First-principles data

Compound, System, Method, Remark, Quadrupole coupling C_Q of ¹⁷O [MHz], Field-gradient asymmetry η
amorphous InGaZnO4 (cooled at 270 K/ps), "O atom (bonded to 1 In, 2 Ga and 1 Zn; to 1 In, 1 Ga and 1 Zn without the defect; 3.31 Å from the defect) at interstitial H (charge +1; as a hydroxyl; nearest metals Ga at 2.5 Å, In at 2.7 Å, Zn at 3.0 Å, In at 3.2 Å and Ga at 3.6 Å)", DFT (r2SCAN), such values missed their lab check; a learned potential made the glass, -4.39, 0.87